Simulation summary

Task: estimate the PBE result for ordered Ge₀.₁₂₅Si₀.₈₇₅ in P4̄3m.
Answer: a-axis length 5.499 angstrom, volumetric mass density 2.688 g/cm³, mean nearest-neighbour distance 2.377 angstrom, shortest Ge–X distance (X in the first shell) 2.409 angstrom and longest Ge–neighbour distance in the first coordination sphere 2.409 angstrom

Task: estimate the Stillinger-Weber (force field) result for Zn3Hg3S3TeSe2 in P31m.
Answer: elastic stiffness c44 24.21 GPa, polycrystalline Poisson's ratio ν (Hill average) 0.324, vL (polycrystal) 4.019 km s⁻¹, polycrystalline transverse sound velocity 2.051 km s⁻¹ and ΘD (elastic) 234.4 K